Computed values

- BiSb3Se2Te4 (Cm): PBE+D3(BJ) bulk modulus 38 GPa
- ThRhGa (P-62m): DFT (r2SCAN) lattice constant a 7.182 Å, lattice constant c 4.093 Å, density 11.03 g/cm³, mean distance to the nearest neighbour 2.794 Å, shortest distance between two atoms 2.644 Å; vs lab value: a = 7.214, c = 4.044 Å (Fe2P type)
- CoPtGeSi (P2_1): DFT-PBE volume 13.8 Å³/atom
- hexagonal-diamond Ge (P63/mmc), (11-20) surface, 6.0 Å film, hydrogen-capped: hybrid DFT (HSE06) ionization energy 5.41 eV
- HfTi2C3 (P-3m1), Zr substituting for Hf, 1 in 4: MACE-MPA-0 (machine-learned potential) substitution energy 0.42 eV
- Sn2S3Se (Cm): PBEsol+D3(BJ) (remark: doubtful: it includes the strain energy of another functional's geometry) energy of formation -0.54 eV/atom
- Zn2SSe (010) (Pmc2_1), 6.8 Å film: PET-MAD-S 1.6 (machine-learned potential) surface energy 0.40 J/m2
- gamma-HMnO2 (P2_1/c), N_O defect (3-fold site), 1 in 16: DFT (r2SCAN) lattice constant a 5.279 Å, lattice constant b 5.180 Å, lattice constant c 5.318 Å, mean distance from the doped site to its nearest neighbour 1.034 Å, change in volume per atom -1.949 %
- B2 PdAl (110) (Pm-3m), 10.8 Å film: MEAM (force field) surface energy 1.47 J/m2
- Sn3Te4Se2, sheet: revPBE ionization energy 5.31 eV
- In3GaSe4 (Cm), sheet, 2 layers: PBE+D4 theoretical band gap 1.06 eV
- LiNbO2 (P63/mmc), neutral Nb vacancy, 32-atom cell, from the pure elements: DFT-PBEsol (remark: doubtful: it includes the strain energy of another functional's geometry) defect formation energy 3.94 eV